When RuVTe<sub>3</sub> (R-3) is calculated with GGA-PBEsol, the D(E) averaged from about 0.4 eV below to about 0.4 eV above E<sub>F</sub> is 0.672 states/eV per atom, the spin polarisation near the Fermi level is 42.21 %, the VRH shear modulus G is 33.85 GPa, the Young's modulus E in the Hill approximation is 88.59 GPa, the C<sub>11</sub> is 110.1 GPa and the C<sub>12</sub> is 55.66 GPa.
When the Cr<sub>V</sub> defect in VTiZr<sub>2</sub>N<sub>4</sub> (R3m) (sublattice concentration 1/4) is calculated with GGA-PBEsol, the spin polarisation near the Fermi level is 9.40 %, the net spin magnetisation per cell is 2.897 μB and the largest atomic spin magnetic moment is 1.929 μB.
When the (11-20) surface of RbZnP (P63/mmc) (6.1 Å film) is calculated with HISS, the calculated VBM–CBM gap is 1.98 eV.
When a (100) film of SrIn2Bi (about 10 Å thick (on the ordered crystal's own axes)) is calculated with HISS+SOC (remark: doubtful), the work function φ is 3.45 eV.
When the (11-20) face of C40 VSi<sub>2</sub> (P6<sub>4</sub>22) (9.8 Å slab) is calculated with r²SCAN, the work function φ is 4.35 eV. In the lab, VSi2 (P6222) shows a work function of 3.2 eV (298 K).
When argutite (GeO<sub>2</sub>) is calculated with HSE, the calculated largest spacing between adjacent energy levels near the Fermi level is 3.821 eV and the calculated highest occupied to lowest unoccupied eigenvalue gap is 3.821 eV. Measurements on it find a band gap of 4.68 eV (rutile).
When Hf2WTiO8 (Cmm2) is calculated with r²SCAN, the largest atomic spin magnetic moment is 0.829 μB.
We ran r²SCAN on the (10-10) face of AgAu<sub>3</sub>Pd<sub>3</sub> (P6<sub>3</sub>/m) (12.9 Å slab) and found that its average nearest-neighbor distance is 2.754 angstrom, its separation of the film's two opposite outermost atomic planes is 11.99 angstrom and its smallest interatomic separation is 2.701 angstrom.